Relaxed structures from a DFT study of the gas-phase abstraction Cu(acac)2 + NH2 → Cu(CH3C(O)CHC(CH2)O)(acac) + NH3; acac: acetylacetonate

They can include metastable forms and fragments. Learned potentials proposed many of the starting structures.

The products' complex (10 C, 1 Cu, 16 H, 1 N and 4 O atoms, triplet), relaxed in ωB97X-D3(BJ):
32
pbc="F F F"
Cu -0.053 -0.234 0.076
C 2.931 -1.454 2.861
H 3.594 -0.582 2.756
H 2.332 -1.298 3.772
H 3.537 -2.363 2.973
C 2.002 -1.515 1.669
O 1.285 -0.488 1.485
C 1.988 -2.67 0.861
H 2.654 -3.491 1.128
C 1.148 -2.837 -0.268
C 1.241 -4.082 -0.985
H 2.144 1.278 -1.102
H 1.935 -4.863 -0.668
H 0.599 -4.244 -1.855
O 0.312 -1.969 -0.706
C -3.314 0.835 -2.433
H -4.048 0.059 -2.166
H -3.838 1.784 -2.608
H -2.817 0.506 -3.358
C -2.288 0.93 -1.323
O -1.593 -0.111 -1.139
C -2.192 2.123 -0.579
H -2.856 2.947 -0.843
C -1.398 2.258 0.577
C -1.508 3.52 1.405
H -2.173 4.268 0.952
H -0.505 3.95 1.544
H -1.888 3.254 2.404
O -0.586 1.393 1.02
N 1.246 0.963 -1.449
H 1.396 0.361 -2.251
H 0.713 1.772 -1.749

The reactants' complex (10 C, 1 Cu, 16 H, 1 N and 4 O atoms, triplet), relaxed in ωB97X-D3(BJ):
32
pbc="F F F"
Cu -0.323 -0.187 -0.158
C -2.171 -3.663 1.364
H -3.206 -3.29 1.327
H -2.02 -4.293 0.474
H -2.03 -4.266 2.27
C -1.225 -2.488 1.296
O -1.35 -1.756 0.265
C -0.299 -2.28 2.334
H -0.291 -2.983 3.167
C 0.615 -1.215 2.354
C 1.577 -1.073 3.509
H 1.444 -1.855 4.269
H 1.437 -0.085 3.973
H 2.607 -1.114 3.121
O 0.719 -0.318 1.457
C -2.099 0.67 -3.886
H -3.143 0.684 -3.538
H -1.921 -0.316 -4.343
H -1.951 1.456 -4.639
C -1.185 0.828 -2.695
O -1.318 -0.06 -1.795
C -0.279 1.904 -2.651
H -0.263 2.599 -3.49
C 0.601 2.133 -1.583
C 1.532 3.319 -1.61
H 1.303 3.972 -0.754
H 1.45 3.893 -2.542
H 2.567 2.972 -1.472
O 0.688 1.401 -0.541
N 3.105 2.108 1.354
H 2.259 1.708 0.923
H 3.171 1.594 2.241
